DFT results

HISS predicts that Li4Rb3KTe4 (P-1) has a calculated band gap of 3.44 eV.

WC gives BiBaLi (P6_3/mmc) a calculated band gap of 0.18 eV.